Compound & Case & Theory & Remark & N 1s core-level shift relative to N bonded to 2 C and Hf in gas-phase Hf(NMe2)4 (adsorbate-free surface's work function added) [eV] \\
\hline
bare TiN(100) & N atom (bonded to 2 C and Hf) of intact adsorbed Hf(NMe2)4, coverage 0.86 per nm² & RPBE ΔSCF on r2SCAN+rVV10 geometries & not checked against measurements; the hole is probably overscreened in this small cell; a charge-transfer final state, so the main line may lie higher & -1.43 \\